Simulation summary

r²SCAN predicts that PtZr3S6Se2 in R-3m (+1.6% uniaxial strain along [0001], other dimensions held) has a calculated smallest valence-to-conduction band gap at the same k-point of 0.788 eV.
HSE06+D3 gives CO2 in P42/mnm (at 2 GPa) a calculated smallest valence-to-conduction band gap at the same k-point of 9.039 eV, a reciprocal of the direction-averaged inverse hole effective mass of 2.487 m₀ and a median optical excitation energy of 11.59 eV.
MS0 gives PbSnS2 in Amm2 (-1% biaxial strain in the (001) plane) a calculated smallest valence-to-conduction band gap at the same k-point of 0.991 eV.
GGA-PBEsol predicts that Cs2TeI6 in Fm-3m has a calculated smallest valence-to-conduction band gap at the same k-point of 1.524 eV.
GGA-PBEsol gives CuAlTe2 in I-42d a calculated smallest valence-to-conduction band gap at the same k-point of 1.146 eV. Experiment gives it a band gap of 2.06 eV (approximate).
GGA-PBEsol predicts that UCu2P2O10 in C2/m (+3% biaxial strain in the (010) plane) has a calculated smallest valence-to-conduction band gap at the same k-point of 0.797 eV.
GGA-PBEsol predicts that MgCdSe2 in P-4m2 (on the lattice of MgCdS2) has a calculated smallest valence-to-conduction band gap at the same k-point of 1.707 eV.
HSE predicts that AuTlCl4 in C2/m (on the lattice of AuTlBr4) has a calculated smallest valence-to-conduction band gap at the same k-point of 2.679 eV.
HSE06+D3(BJ) gives TiS2 in R-3m a calculated smallest valence-to-conduction band gap at the same k-point of 1.225 eV.
GW (G0W0@r2SCAN) predicts that La2Te2S in R-3m has a calculated smallest valence-to-conduction band gap at the same k-point of 2.224 eV.
HSE12+SOC predicts that C3H3IN2O3 in P21/m has a calculated smallest valence-to-conduction band gap at the same k-point of 4.152 eV.
r2SCANh predicts that NaCu2VS4 in P-42m (+1.2% uniaxial strain along [110]) has a calculated smallest valence-to-conduction band gap at the same k-point of 2.000 eV.